Within transition-state theory on optB88-vdW//r2SCAN+rVV10, the reaction O-H* + Ru(EtCp)2 → O-Ru(EtCp)* + EtCpH (Ru(EtCp)2 = bis(ethylcyclopentadienyl)ruthenium) at a full inhibitor layer of HCOOH (bound by HCOOH + OH* → CHO2* + H2O; 4.1 per nm²), less one molecule per cell, on amorphous SiO2 with 4.1 OH per nm² (1.45 nm² cell, gas at 10 Pa) (remark: not checked against measurements; from a constrained structure, not a true saddle; one patch of a glass that a learned potential made; the slab has a lower form; with estimated vibrations) is found to have a log10 of the net rate per site in s⁻¹ at 150 °C, ignoring competing reactions of -24.1, a log10 of the net rate per site in s⁻¹ at 250 °C, ignoring competing reactions of -20.2 and a log10 of the net rate per site in s⁻¹ at 350 °C, ignoring competing reactions of -17.4.